With AM05, we obtain for Ga3K2Mg3 in No. 160 a D(E) averaged from about 0.4 eV below to about 0.4 eV above E_F of 0.312 states/eV per atom.

With rev-vdW-DF2, we obtain for As substituting for O (site 3 of 3) in MgPb2O3 in P4mm (8.33% As) (remark: doubtful: the moment doesn't fit the electron count, so bands are partly filled on this k-mesh) a net spin magnetisation per cell of 0.875 Bohr magnetons and a largest local spin magnetic moment μ_spin of 0.236 Bohr magnetons.